Computed values

When Rh_{Si} in β-trisilicon tetranitride in P63/m, no. 176 (q = +1) is calculated with DFT-r2SCAN, the Bader charge of N (one atom 1.8 Å from the defect's centre) is -1.61 e, the Bader charge of N (mean over 3 atoms 1.9 Å from the defect's centre) is -1.78 e, the Bader charge of N (one atom 2.7 Å from the defect's centre) is -2.25 e, the Bader charge of Si (one atom 2.9 Å from the defect's centre) is 3.08 e, the Bader charge of Si (mean over 2 atoms 3.0 Å from the defect's centre) is 3.09 e and the Bader charge of Si (mean over 3 atoms 3.1 Å from the defect's centre) is 3.09 e.

When the (N_{i} + N_{i}) complex in w-aluminium nitride (q = -2) is calculated with DFT-r2SCAN, the Bader charge of N (mean over 2 atoms 1.3 Å from the defect's centre) is -1.60 e, the Bader charge of Al (one atom 1.4 Å from the defect's centre) is 2.41 e, the Bader charge of N (one atom 1.7 Å from the defect's centre) is -1.65 e, the Bader charge of Al (one atom 1.9 Å from the defect's centre) is 2.39 e, the Bader charge of Al (one atom 2.6 Å from the defect's centre) is 2.42 e and the Bader charge of N (mean over 2 atoms 2.6 Å from the defect's centre) is -2.40 e.

We ran r2SCAN on r2SCAN+rVV10 geometries on an N atom (in C12H33HfN4; bonded to 2 C and Hf; one of 3 alike) of reacted Hf(NEtMe)4 (turned into C12H33HfN4 (with H from the slab, on O)) on amorphous Al2O3 with 7.2 OH groups/nm² (0.45 nm⁻² coverage) (remark: one small patch, and a learned potential made the glass; the surface is metastable, as it has a lower form; other products may be lower) and found that its Bader charge of N (ground state) is -1.30 e, its Bader charge of N (with the core hole, counting its charge) is -1.21 e, its adsorbate's gain of Bader electrons with the core hole (which overstates the charge transfer) is 0.07 and its range of the initial-state N 1s shifts over the like atoms (highest less lowest) is 0.21 eV.

When an N atom (in C8H26N4Sn; bonded to H, 2 C and Sn) of reacted Sn(NMe2)4 (turned into C8H26N4Sn (with H2 from the slab, on O)) on OH-terminated α-quartz SiO2(0001) with 9.7 OH nm⁻² as geminal silanols (0.70 nm⁻² coverage) is calculated with r2SCAN on r2SCAN+rVV10 geometries (remark: other products may be lower), the Bader charge of N (ground state) is -1.20 e, the Bader charge of N (with the core hole, counting its charge) is -1.21 e and the adsorbate's gain of Bader electrons with the core hole (which overstates the charge transfer) is 0.10.

When an N atom (bonded to 2 C) of intact adsorbed 1,2,4-triazole on bare Cu(111) surface (1.14 nm⁻² coverage) is calculated with r2SCAN on r2SCAN+rVV10 geometries (remark: a charge-transfer final state, so the main line may lie higher), the Bader charge of N (with the core hole, counting its charge) is -1.16 e and the adsorbate's gain of Bader electrons with the core hole (which overstates the charge transfer) is 0.64.

When a surface N atom (bonded to 5 Ti, and to Mo of the adsorbate; level with the adsorbate-free surface's top heavy atom) beside the adsorbed product of the step MoO2Cl2 → MoO2Cl* + Cl* on bare TiN (100) substrate (0.86 nm⁻² coverage) is calculated with r2SCAN on r2SCAN+rVV10 geometries (remark: the product may have lower forms), the Bader charge of N (ground state) is -1.71 e and the Bader charge of N (with the core hole, counting its charge) is -1.45 e.

We ran r2SCAN on r2SCAN+rVV10 geometries on an N atom (bonded to H, 2 C and Hf) of intact adsorbed Hf(NMe2)4 on Ru(0001) slab with H adatoms in threefold fcc sites at full monolayer coverage (0.99 nm⁻² coverage) (remark: partly dissociated, with a bond stretched by over 18%; a bond of the surface opens) and found that its Bader charge of N (ground state) is -1.21 e, its Bader charge of N (with the core hole, counting its charge) is -1.24 e and its adsorbate's gain of Bader electrons with the core hole (which overstates the charge transfer) is 0.50.

When an N atom (in C6H18N3Zr; bonded to 2 C and Zr, and to Hf of the surface; one of 2 alike) of the adsorbed product of the step O-H* + Zr(NMe2)4 → O-Zr(NMe2)3* + HNMe2 on hydroxylated (-111) face of monoclinic-phase HfO2 bearing 2.3 terminal and 2.3 bridging OH groups per square nanometer (0.76 nm⁻² coverage) is calculated with r2SCAN on r2SCAN+rVV10 geometries (remark: the product may have lower forms), the Bader charge of N (ground state) is -1.30 e, the Bader charge of N (with the core hole, counting its charge) is -1.22 e, the adsorbate's gain of Bader electrons with the core hole (which overstates the charge transfer) is 0.22 and the range of the initial-state N 1s shifts over the like atoms (highest less lowest) is 0.12 eV.

We ran DFT-r2SCAN on the (Va_{N} + H_{i}) complex in boron nitride in F-43m, no. 216 (charge 0, atom: N with 4 B at 1.52 to 1.56 Å, 2.1 Å from the defect) and found that its Bader charge of N (ground state) is -2.20 e and its change in the Bader charge of N (from the perfect crystal) is -0.01 e.

When an N atom (bonded to 3 C, and to W of the surface; one of 2 alike) of intact adsorbed 1,3-dimethylimidazol-2-ylidene on bare W(110) surface (0.88 nm⁻² coverage) is calculated with r2SCAN on r2SCAN+rVV10 geometries, the Bader charge of N (ground state) is -1.23 e, the Bader charge of N (with the core hole, counting its charge) is -1.21 e and the adsorbate's gain of Bader electrons with the core hole (which overstates the charge transfer) is 0.75.

When Pt_{i} in hexagonal gallium mononitride (q = 0) is calculated with DFT-r2SCAN, the Bader charge of N (one atom 2.0 Å from the defect's centre) is -1.46 e, the Bader charge of N (one atom 2.1 Å from the defect's centre) is -1.46 e, the Bader charge of Ga (one atom 2.2 Å from the defect's centre) is 1.34 e, the Bader charge of Ga (mean over 2 atoms 2.5 Å from the defect's centre) is 1.60 e, the Bader charge of N (one atom 2.5 Å from the defect's centre) is -1.58 e and the Bader charge of Ga (mean over 2 atoms 2.6 Å from the defect's centre) is 1.62 e.

When an N atom (bonded to 2 C and Si; accepting an H bond from O) of intact adsorbed SiMe2(NMe2)2 on amorphous InGaZnO4 with 6.9 OH groups/nm² (0.86 nm⁻² coverage) is calculated with r2SCAN on r2SCAN+rVV10 geometries (remark: one small patch, and a learned potential made the glass; the surface is metastable, as it has a lower form; a bond of the surface opens), the Bader charge of N (ground state) is -1.54 e, the Bader charge of N (with the core hole, counting its charge) is -1.33 e and the adsorbate's gain of Bader electrons with the core hole (which overstates the charge transfer) is 0.12.

We ran DFT-r2SCAN on the (N_{Se} + P_{Se}) complex in 2H-tungsten(IV) selenide (2H polytype, at the measured lattice, charge 0, atom: N with 3 W at 1.98 to 2.01 Å, part of the defect) and found that its Bader charge of N (ground state) is -1.23 e.

When an N atom (bonded to 6 Ta at 2.20 to 2.27 Å; 4.4 Å into the electrode from the electrode's outer plane) in a stack of amorphous Al2O3 between TaN(001) electrodes is calculated with DFT-r2SCAN (remark: one small model of the interface; the stack has a lower, rebuilt form), the Bader charge of N (ground state) is -1.84 e.

We ran RPBE on N_{i} in elemental iron in Im-3m, no. 229 (ferromagnetic, energetically preferred site, N with 6 Fe neighbors) and found that its Bader charge of N is -1.21 e, its Bader volume of N is 7.9 Å³, its magnetic moment of N is 0.11 μB and its change in total magnetic moment from the perfect crystal is 0.4 μB.

When an N atom (in C6H18N3Ti; bonded to 2 C and Ti, and to Mo of the surface; one of 2 alike) of the adsorbed product of the step Ti(NMe2)4 → Ti(NMe2)3* + NMe2* on bare Mo(110) (coverage 0.89 per nm²) is calculated with r2SCAN on r2SCAN+rVV10 geometries (remark: the product may have lower forms), the Bader charge of N (ground state) is -1.28 e, the Bader charge of N (with the core hole, counting its charge) is -1.21 e and the adsorbate's gain of Bader electrons with the core hole (which overstates the charge transfer) is 0.67.